Calculated properties

| Compound | System | Method | Remark | Result |
|---|---|---|---|---|
| gaseous Cu(acac)(py) | name: (acetylacetonato)(pyridine)copper | G0W0@ωB97X-D3(BJ)//ωB97X-D3(BJ) | not checked against measurements | negative of the energy of occupied level 19 relative to vacuum, counted from the highest, degenerate levels grouped 15.3 eV; negative of the energy of occupied level 20 relative to vacuum, counted from the highest, degenerate levels grouped 15.6 eV; negative of the energy of occupied level 21 relative to vacuum, counted from the highest, degenerate levels grouped 16.7 eV; negative of the energy of occupied level 22 relative to vacuum, counted from the highest, degenerate levels grouped 16.7 eV; negative of the energy of occupied level 23 relative to vacuum, counted from the highest, degenerate levels grouped 16.9 eV; negative of the energy of occupied level 24 relative to vacuum, counted from the highest, degenerate levels grouped 18.4 eV |
| gaseous ZrF2(NMe2) | name: (dimethylamido)difluorozirconium | G0W0@ωB97X-D3(BJ)//ωB97X-D3(BJ) | not checked against measurements | negative of the energy of occupied level 19 relative to vacuum, counted from the highest, degenerate levels grouped 37.6 eV; negative of the energy of occupied level 20 relative to vacuum, counted from the highest, degenerate levels grouped 38.8 eV |
| gaseous WCl3Br2 | name: dibromotrichlorotungsten | G0W0@ωB97X-D3(BJ)//ωB97X-D3(BJ) | not checked against measurements | negative of the energy of occupied level 19 relative to vacuum, counted from the highest, degenerate levels grouped 25.1 eV; negative of the energy of occupied level 20 relative to vacuum, counted from the highest, degenerate levels grouped 26.1 eV |
| gaseous MnCp(C2Me2)(CO) | name: (2-butyne)(carbonyl)(cyclopentadienyl)manganese | G0W0@ωB97X-D3(BJ)//ωB97X-D3(BJ) | not checked against measurements; a ground state's spin is unsure | negative of the energy of occupied level 19 relative to vacuum, counted from the highest, degenerate levels grouped 14.6 eV; negative of the energy of occupied level 20 relative to vacuum, counted from the highest, degenerate levels grouped 14.6 eV; negative of the energy of occupied level 21 relative to vacuum, counted from the highest, degenerate levels grouped 14.8 eV; negative of the energy of occupied level 22 relative to vacuum, counted from the highest, degenerate levels grouped 15.3 eV; negative of the energy of occupied level 23 relative to vacuum, counted from the highest, degenerate levels grouped 16.2 eV; negative of the energy of occupied level 24 relative to vacuum, counted from the highest, degenerate levels grouped 17.5 eV |